Computed values

* gas-phase dissociative electron attachment e⁻ + GeMe3(OH) → GeMe2(OH) + CH3⁻: ωB97M-V//ωB97X-D3(BJ) (remark: not checked against measurements) thermodynamic threshold energy at 0 K 3.35 eV
* PSG with a 1:8 P:Si atomic ratio (modeled as Si₃₂P₄O₇₄), one Ne atom, most favorable site in one cell, center to nearest glass atom 2.95 Å before insertion, shortest contact after insertion 2.96 Å for Ne–O: r2SCAN on r2SCAN+rVV10 geometries (remark: not checked against measurements; the glass is a bond-switching model) E_sol (vs. free gas, < 0 if bound) -0.06 eV